formula, case, theory, remark, lowest temperature of the ALD window (scanned from 50 to 400 °C) [°C]
Pt(CH2CHCH2)2–purge–SiH4–purge–H2–purge sequence for thermal ALD of PtSi on the Si-terminated PtSi(011) substrate (lattice constants b < a < c), "doses: 10 Pa for 2 s then 100 Pa for 10 s then 100 Pa for 10 s, with 5 s purges", a mean-field microkinetic model on r²SCAN+rVV10//rev-vdW-DF2 (worse than guessing on published processes), "this model missed its lab check; growth from the precursor alone may be false; the model has no sink for the precursor's carbon, so any that stays limits growth; saturation is unsure, as dense layers rebuild the surface", 150
Ir(MeCp)(COD)/H2O2 process for thermal ALD of Ir on Ir(111), "doses: 10 Pa for 2 s then 100 Pa for 10 s, with 5 s purges, cod: 1,5-cyclooctadiene", a mean-field microkinetic model on rev-vdW-DF2 (worse than guessing on published processes), "this model missed its lab check; the model has no sink for the precursor's carbon, so any that stays limits growth; rests on which adsorbates are assumed to crowd each other; the precursor may go on decomposing, so the real window may end far lower; the film may be impure", 300
Rh(CH2CHCH2)3/H2O thermal ALD process for Rh on Rh(111), "doses: 10 Pa for 2 s then 100 Pa for 10 s, with 5 s purges", a mean-field microkinetic model on optB88-vdW//rev-vdW-DF2 (worse than guessing on published processes), "this model missed its lab check; the model has no sink for the precursor's carbon, so any that stays limits growth", 275
"thermal ALD of Ru on Ru(0001) from Ru(tmm)(CO)3, then N2H4", "doses: 10 Pa for 2 s then 100 Pa for 10 s, with 5 s purges, tmm: trimethylenemethane", a mean-field microkinetic model on optB88-vdW//rev-vdW-DF2 (worse than guessing on published processes), "this model missed its lab check; the model has no sink for the precursor's carbon, so any that stays limits growth", 300